Task: estimate the SevenNet-0 (machine-learned potential) result for YCdInO4 (R3m).
Answer: lowest zone-center optical phonon frequency (negative if imaginary) 53.24 cm⁻¹

Task: estimate the optB88-vdW result for Mg3ZnO4 (C2/m).
Answer: lowest zone-center optical phonon frequency (negative if imaginary) 161.1 cm⁻¹

Task: estimate the PET-OMAD-S (machine-learned potential) result for Y3Ag2HgMg3 (Amm2).
Answer: lowest zone-center optical phonon frequency (negative if imaginary) 48.88 cm⁻¹

Q: What does DFT-PBEsol give for α-quartz SiO2 (P3_221) (under uniaxial strain of -3% in the [1-100] direction)?
A: The lowest zone-center optical phonon frequency (negative if imaginary) is 122.8 cm⁻¹, the mean high-frequency relative permittivity is 2.517 and the n_avg (long-wavelength limit, mean over directions) is 1.587.
In experiments on unstrained SiO2 (quartz, P3121), the refractive index is 1.55 (visible range). In experiments on unstrained SiO2 (α-quartz, P3121), the electronic permittivity is 2.4.

Task: estimate the DFT-PBE result for SnSrHfTiO6 (F-43m).
Answer: lowest zone-center optical phonon frequency (negative if imaginary) -143.0 cm⁻¹ and mean high-frequency relative permittivity 6.678

Q: What does DFT-PBEsol give for TiO2 (P42/nmc) (on the lattice of ZrO2)?
A: The lowest zone-center optical phonon frequency (negative if imaginary) is -142.2 cm⁻¹, the mean high-frequency relative permittivity is 8.855, the n_avg (long-wavelength limit, mean over directions) is 2.976 and the birefringence (n_e − n_o) is -0.602.
When unstrained TiO2 (phase not stated) is measured, the refractive index is 2.58. When unstrained TiO2 (rutile, P42/mnm) is measured, the electronic permittivity is 7.33 (low temperature) and the size of the birefringence is 0.287 (at 589 nm).

Task: estimate the DFT (r2SCAN) result for a sheet of SbI3.
Answer: lowest zone-center optical phonon frequency (negative if imaginary) 27.30 cm⁻¹

Q: What does DFT (LDA) give for Al2GaAs3 (I-4m2) (under biaxial strain of +1% in the (110) plane)?
A: The lowest zone-center optical phonon frequency (negative if imaginary) is 79.14 cm⁻¹.

Task: estimate the PET-OMat-S (machine-learned potential) result for BaSc2ZrO6 (P4/mmm).
Answer: lowest zone-center optical phonon frequency (negative if imaginary) -282.7 cm⁻¹

Task: estimate the PET-MAD-S 1.6 (machine-learned potential) result for SiGe (R3m).
Answer: lowest zone-center optical phonon frequency (negative if imaginary) 98.74 cm⁻¹

Q: What does MACE-MPA-0 (machine-learned potential) give for cubic perovskite MgTiO3?
A: The lowest zone-center optical phonon frequency (negative if imaginary) is -212.4 cm⁻¹.

Task: estimate the SevenNet-l3i5 (machine-learned potential) result for Hg3PAs (P-6m2).
Answer: lowest zone-center optical phonon frequency (negative if imaginary) -30.71 cm⁻¹

Task: estimate the SevenNet-l3i5 (machine-learned potential) result for InAlO3 (R32).
Answer: lowest zone-center optical phonon frequency (negative if imaginary) 145.2 cm⁻¹

Task: estimate the PET-MAD-S 1.6 (machine-learned potential) result for MgSiAs2 (R-3m).
Answer: lowest zone-center optical phonon frequency (negative if imaginary) 119.5 cm⁻¹

Q: What does SevenNet-0 (machine-learned potential) give for NbRu2Ir (Fm-3m)?
A: The lowest zone-center optical phonon frequency (negative if imaginary) is 97.36 cm⁻¹.

Q: What does DFT (r2SCAN) give for LiOH (R3m) (under uniaxial strain of -4.5% in the [0001] direction)?
A: The lowest zone-center optical phonon frequency (negative if imaginary) is 363.0 cm⁻¹ and the mean high-frequency relative permittivity is 2.445.

Q: What does Tersoff (force field) give for Ge5Si3 (P3m1)?
A: The lowest zone-center optical phonon frequency (negative if imaginary) is 73.83 cm⁻¹.

Q: What does DFT-PBE give for HgCd2SeTe2 (I-4m2)?
A: The lowest zone-center optical phonon frequency (negative if imaginary) is 24.00 cm⁻¹.

Task: estimate the DFT (r2SCAN) result for hexagonal-diamond Ge (P6_3/mmc) (under uniaxial strain of +0.8% in the [11-20] direction).
Answer: lowest zone-center optical phonon frequency (negative if imaginary) 51.99 cm⁻¹

Task: estimate the DFT-PBE result for Mg2SiO4 (Fd-3m) (+5.4% shear strain between [001] and [110]).
Answer: lowest zone-center optical phonon frequency (negative if imaginary) 185.8 cm⁻¹

Task: estimate the PET-MAD-S 1.6 (machine-learned potential) result for NbMo3C2N2 (Pmm2).
Answer: lowest zone-center optical phonon frequency (negative if imaginary) 179.4 cm⁻¹

Task: estimate the DFT-PBE result for CsAu3O2 (P-3m1).
Answer: lowest zone-center optical phonon frequency (negative if imaginary) 18.45 cm⁻¹, mean high-frequency relative permittivity 4.192 and n_avg (long-wavelength limit, mean over directions) 2.047

Task: estimate the DFT-PBEsol result for GaAlSb2 (R3m) ([1-100], [11-20] shear strain component = +3.38%).
Answer: lowest zone-center optical phonon frequency (negative if imaginary) 42.91 cm⁻¹

Task: estimate the GFN1-xTB (tight binding) result for GeSi9 (Imm2).
Answer: lowest zone-center optical phonon frequency (negative if imaginary) 85.85 cm⁻¹

Task: estimate the DFT-PBEsol result for NbAs (I4_1md) (under biaxial strain of +2.4% in the (001) plane).
Answer: lowest zone-center optical phonon frequency (negative if imaginary) 145.0 cm⁻¹

Q: What does PBE+D3 give for PbSnO2 (P4mm) (+2% uniaxial deformation along [001], cell otherwise fixed)?
A: The lowest zone-center optical phonon frequency (negative if imaginary) is 93.77 cm⁻¹.

Q: What does GFN1-xTB (tight binding) give for Al5P2As3 (R3m)?
A: The lowest zone-center optical phonon frequency (negative if imaginary) is 41.27 cm⁻¹.

Task: estimate the MACE-MPA-0 (machine-learned potential) result for ScInAl2O6 (R3).
Answer: lowest zone-center optical phonon frequency (negative if imaginary) 162.9 cm⁻¹

Task: estimate the PET-MAD-S 1.6 (machine-learned potential) result for SrCa2F6 (I4/mmm).
Answer: lowest zone-center optical phonon frequency (negative if imaginary) 104.8 cm⁻¹

Task: estimate the PBE+D4 result for AgLiClBr (P3m1) (+3% biaxial strain in the (10-10) plane).
Answer: lowest zone-center optical phonon frequency (negative if imaginary) -169.8 cm⁻¹

Task: estimate the PET-OMat-S (machine-learned potential) result for Ag2FeO2 (R-3m) (remark: doubtful: it relaxed to a cell whose proportions differ from the given one's by over 8%).
Answer: lowest zone-center optical phonon frequency (negative if imaginary) -33.86 cm⁻¹

Q: What does PET-MAD-S 1.6 (machine-learned potential) give for Ga2S2Te (I4/mmm)?
A: The lowest zone-center optical phonon frequency (negative if imaginary) is 46.24 cm⁻¹.